| crystal | space group | system | theory | remark | result |
|---|---|---|---|---|---|
| SrZn2Ge2 | I4/mmm | r2SCAN-optimized geometry | DFT (r2SCAN) | - | ballistic conductance per area (across the (001) plane) 0.205 ×10¹⁵ S/m²; ballistic conductance per area (across the (100) plane) 0.266 ×10¹⁵ S/m²; ballistic conductance per area (across the (110) plane) 0.259 ×10¹⁵ S/m²; ballistic conductance per area (across the (101) plane) 0.262 ×10¹⁵ S/m²; ballistic conductance per area (across the (111) plane) 0.257 ×10¹⁵ S/m² |
| diamond cubic Si | Fd-3m | Al on Si's site next to Ga on Si's site, charge -1, spin 1/2, about C3v symmetry, nucleus: Si with 4 Si at 2.35 to 2.36 Å, 5.83 Å from the atom with the most spin, mean of 3 alike | hybrid DFT (HSE06) | - | net spin on the atom (in its Voronoi cell) 0.013 electrons; net s spin on the atom (in its PAW sphere) 0.001 electrons; net p spin on the atom (in its PAW sphere) 0.005 electrons |
| YRh3 | P63/mmc | r2SCAN-optimized geometry | LAK | - | mean Fermi velocity 4.04 ×10⁵ m/s |
| amorphous SiO2 with one OH group to six Si (modelled as Si36O75H6) | - | reaction Si-OH + HCl → Si-Cl + H2O of one molecule with one Si-OH bond, at one 1.62 Å bond picked for a low transition state, with the attacked Si bonded to 4 O, and the leaving O to 1 H and 1 Si at an angle of 118° to the bond | r2SCAN+rVV10 | the glass is a bond-switching model; rough, as the saddle's unstable mode wasn't resolved; a higher saddle may lie on the way | zero-point correction to the transition-state energy (relative to the free gas and the empty glass) 0.12 eV |
| hydroxylated α-cristobalite SiO2(101) (single silanols, 4.9 OH/nm²) | - | reaction O-GaMe2* + NH2 → O-GaMe(CH2)* + NH3 (hydrogen abstraction by a radical; following O-H* + GaMe3 → O-GaMe2* + CH4; the grafted Ga is bonded to one O and one OH of the surface), slab area 1.63 nm² per cell | r2SCAN+rVV10 | charges from the smooth valence density | Bader charge of the reacting C atom at the transition state -0.48 e; Bader charge of the reacting H atom at the transition state 0.26 e; Bader charge of the reacting N atom at the transition state -0.99 e |
| aqueous [Fe(CH3S)(H2O)5]²⁺ ion | - | octahedral, sextet, ligand bound by 1 thiol S; ligand, in any protonation state: methanethiolate | ωB97M-V/SMD//B3LYP-D4 with 12 explicit outer waters | a ligand is largely a radical, so the oxidation state is only formal | total intrinsic atomic orbital charge on the outer waters 0.67 e |
| AlN (wurtzite), Zn content 4.17% and Hf content 4.17% of cation sites | - | zero stress, single Al44Zn2Hf2N48 SQS, monodomain state | DFT-PBEsol | the same calculation in r2SCAN+rVV10 missed its lab check | piezoelectric constant d33 7.3 pm/V; piezoelectric constant d31 -3.0 pm/V; piezoelectric constant d15 -3.3 pm/V; piezoelectric constant d33,f of a clamped film (along c) 5.25 pm/V |
| sodium adatom on free-standing monolayer hexagonal BN | - | - | hybrid DFT (HSE06) | a further charge may be stable | most stable charge with Fermi level in mid gap 0.00 e; highest stable charge 1 e; lowest stable charge 0.00 e |